PBEsol ΔSCF on r2SCAN+rVV10 geometries run on adsorbate-free Au (111) facet, surface Au atom (bonded to 9 Au, and to Mo of the adsorbate; level with the adsorbate-free surface's top heavy atom; Au-Au 2.78 to 2.98 Å, Au-adsorbate Mo 2.64 Å) beside the adsorbed product of the step MoCl5 → MoCl4* + Cl*, adsorbed at an areal density of 0.86/nm² (remark: its lab check passed, but had no case like this; the real surface's full reconstruction is left out; the product may have lower forms) finished: core-level Au 4f7/2 binding energy (from the Fermi level, calibrated to one measured line) = 84.01 eV, core-level Au 4f7/2 binding-energy shift (relative to the substrate's own line) = 0.07 eV